crystal  space group  case  method  result
Cs3Mo2F9  P63/mmc  -  r2SCAN+U  net moment 0.00 μB per atom
Rb2SiS3  C2/m  -  HSE06  theoretical band gap 3.91 eV
Gd2LiAsS2  Immm, #71  -  r²SCAN  theoretical band gap 1.08 eV
WNiB  Cmcm  (150) surface, no spin  r²SCAN  surface energy 2.91 J/m²